Simulation summary

PBEsol on rescaled r2SCAN geometries gives an unsupported Ø 0.8 nm nanowire with [110] axial orientation, made of hafnium nitride [Fm-3m] (wire stoichiometry Hf₇N₇, 14 atoms in the 1D unit cell) (remark: not checked against measurements) an excess energy over the bulk crystal (0 K) of 0.996 eV/atom and an excess energy per nominal surface area (0 K) of 2.82 J/m².

r2SCAN with HSE06 band edges gives vanadium (V, which isn't a vacancy) on Ti's site in tetragonal PbTiO3 [P4mm] (remark: such peaks were too low in GaN; this method missed its lab check on levels) an emission peak if radiative (electron capture at charge +1) of 1.00 eV.

r2SCAN+rVV10 predicts that a C atom (bonded to H and 2 C; one of 5 alike) of intact adsorbed aniline on amorphous Ta2O5 with 4.7 OH per nm² (coverage 0.79 per nm²) (remark: one small patch, and a learned potential made the glass; the surface is metastable, as it has a lower form) has a bond length C-H of 1.09 Å, a bond length C-C of 1.39 Å and a height above the adsorbate-free surface's top heavy atom of -0.7 Å.

r2SCAN+rVV10 gives a capacitor stack at 0 V (film: wurtzite Al₀.₈₆B₀.₁₄N (0001), both electrodes: W-terminated WN (0001)) (8 cation planes thick, ordered alloy with zigzag chains of the rarer cation, NiAs-type WN strained to fit the film, single domain, planes counted from the interface that the polarization points away from) (remark: not checked against measurements; the electrode is strained by up to 5.5%; an interface reacted) an out-of-plane polar cation-anion offset in cation plane 7 of 0.57 Å and an out-of-plane polar cation-anion offset in cation plane 8 of 0.63 Å.

r2SCAN+rVV10 gives the band of the antisymmetric C-H stretch of CH3 bonded to N (4 modes per cell) at the reacting site after the step SiMe3(NMe2) → SiMe3* + NMe2* on clean (111) surface of gold (lateral cell size 1.2 nm²) (remark: such values missed their lab check in r2SCAN+rVV10; the real surface's full reconstruction is left out; the product may have lower forms) a harmonic wavenumber of the band's lowest mode of 2994 cm-1 and a harmonic wavenumber of the band's highest mode of 3008 cm-1.

HSE06 predicts that a pair made of zirconium-site magnesium and oxygen-site nitrogen in m-zirconium dioxide (charge 0, spin 1/2, on the O site with 3 Zr at a mean 2.09 Å, about C1 symmetry, nucleus: O with 1 N at 1.37 Å, 1 Mg at 2.16 Å and 1 Zr at 2.22 Å, 1.37 Å from the atom with the most spin) has a principal ¹⁷O hyperfine value (smallest in size) of 12.9 MHz, a principal ¹⁷O hyperfine value (middle in size) of 16.6 MHz, a principal ¹⁷O hyperfine value (largest in size) of -85.9 MHz and a core-polarization part of the isotropic ¹⁷O hyperfine coupling of 26.4 MHz.

LAK on r2SCAN geometries gives an O atom (bonded to 3 In and 1 Ga at 1.93 to 2.24 Å) in amorphous In-Ga-Zn oxide (In:Ga:Zn = 4:1:1) (defect-free, quenched sample 5) (remark: such values missed their lab check; a learned potential made the glass; the sign means little, as η is near 1) a quadrupole coupling C_Q of ¹⁷O of 1.77 MHz.

r2SCAN ΔSCF on r2SCAN+rVV10 geometries predicts that a surface Co atom (bonded to 9 Co, and to N of the adsorbate; 0.3 Å above the adsorbate-free surface's top heavy atom) beside intact adsorbed NMe3 on clean (0001) surface of cobalt (1.19 nm⁻² coverage) (remark: its lab check passed, but had no case like this; its calibration, in a metal, may not carry over; about the mean of a spin-split line) has a core-level Co 2p3/2 binding energy (from the Fermi level, calibrated to one measured line) of 778.31 eV.

r2SCAN+rVV10 predicts that hexafluoroacetylacetone (enol) adsorbed on amorphous HfO2 with 6.7 F per nm² (molecular adsorbate, areal density 0.84 nm⁻²) (remark: not checked against measurements; one small patch, and a learned potential made the glass; the surface is metastable, as it has a lower form; a bond of the surface opens) has an adsorption energy (negative if bound) of -1.48 eV.

r2SCAN+rVV10 predicts that Cr adatom on free-standing monolayer phosphorene (remark: depends on the cell's size; the same atoms are lower as another defect; such values missed their lab check) has a transition level above valence band (0/-1) of 1.24 eV, a transition level below conduction band (0/-1) of -0.21 eV and a transition level relative to the vacuum level (0/-1) of -3.95 eV.

HSE06 on r2SCAN geometries gives a Ga atom (bonded to 4 O; 2.71 Å from the defect) at interstitial H (charge -1; as H on metal; nearest metals Ga at 1.6 Å, In at 2.6 Å, Ga at 2.7 Å, Zn at 2.7 Å and Ga at 2.8 Å) in amorphous In-Ga-Zn oxide (In:Ga:Zn = 2:1:1) (remark: such values missed their lab check; a learned potential made the glass; usually not the lowest form at this charge) a quadrupole coupling C_Q of ⁷¹Ga of 23.9 MHz.

r2SCAN+rVV10 on rev-vdW-DF2 geometries gives an ordered monolayer of the thiol C6HF5S (R-SH → RS* + ½ H2, R = pentafluorophenyl) on (111) face of bare aluminum (4.15 molecules/nm², 2 per cell) (remark: this kind of calculation missed its lab check; such changes were mostly too negative; a thicker slab binds a little more weakly) a change in work function on coating of 0.95 eV.

r²SCAN gives a Ga atom (bonded to 5 O; 2.89 Å from the defect) at an O vacancy with one H 2.9 Å away (charge -1; as H on metal; the missing O was bonded to 3 Ga; the metals nearest to the vacant site are Ga at 1.6 Å, Ga at 1.6 Å, Ga at 2.1 Å, Ga at 3.4 Å and Ga at 3.4 Å) in amorphous Ga-Zn oxide (Ga:Zn = 5:1) (remark: such values missed their lab check; a learned potential made the glass; metals trap two of the electrons) a quadrupole coupling C_Q of ⁷¹Ga of -18.2 MHz and a field-gradient asymmetry η of 0.62.

HSE06 predicts that an N vacancy near the interface of a Si₃N₄ layer on the polar faces of Al₀.₂₅Ga₀.₇₅N (interface 1 (Si₃N₄ against metal-polar (0001) Al₀.₂₅Ga₀.₇₅N), 3.9 Å into Al₀.₂₅Ga₀.₇₅N, bonded to 4 Ga) (remark: one site in one model; this method missed its lab check) has an isotropic Ga-69 hyperfine coupling of the atom with the most spin (charge state 0) of 2039.2 MHz.

HSE06 ΔSCF on r2SCAN geometries gives a metal with a share of the trapped electrons at an O vacancy (charge 0) in amorphous gallium-zinc oxide (1:1 Ga:Zn) (remark: not checked against measurements; a learned potential made the glass; some sites include a lasting rearrangement of the glass) a core-level Zn 2p binding-energy shift (relative to its element's mean in the defect-free film, highest of 21 sites where that is Zn) of 0.73 eV, a scatter (1σ) of the core-level Zn 2p binding-energy shift (over 21 sites where that is Zn) of 0.30 eV, a core-level Zn 2p binding-energy shift (relative to its element's mean in the defect-free film, mean over the 5 sites where it's bonded to 2 O) of 0.32 eV and a core-level Zn 2p binding-energy shift (relative to its element's mean in the defect-free film, mean over the 16 sites where it's bonded to 3 O) of 0.04 eV.

transition-state theory with Eckart tunneling on PBE0-D3(BJ)//ωB97X-D3(BJ) predicts that the reaction of WCl₆ with HBr to form WBrCl₅ and HCl in the gas phase (remark: the same calculation in ωB97M-V missed its lab check on rates) has a log10 of the rate constant in cm³ molecule⁻¹ s⁻¹ (100 °C, high-pressure limit) of -28.0, a log10 of the rate constant in cm³ molecule⁻¹ s⁻¹ (200 °C, high-pressure limit) of -24.7, a log10 of the rate constant in cm³ molecule⁻¹ s⁻¹ (300 °C, high-pressure limit) of -22.5 and a log10 of the rate constant in cm³ molecule⁻¹ s⁻¹ (400 °C, high-pressure limit) of -20.9.